{"formula": "grain boundary diffusion of C along the Σ7 (321)[1̄11] symmetric tilt boundary in fcc Ir", "xc": "DFT (r2SCAN)", "remark": "this method missed its lab check", "carbon interstitial migration energy in the [1̄11] direction [eV]": 0.69, "carbon interstitial migration energy in the [14̄5] direction [eV]": 1.12}
{"formula": "C diffusion along the Σ19 (331)[1-10] symmetric tilt grain boundary in fcc Cu", "xc": "DFT (r2SCAN)", "remark": "this method missed its lab check", "carbon interstitial migration energy in the [11̄0] direction [eV]": 0.39, "carbon interstitial migration energy in the [116̄] direction [eV]": 1.54}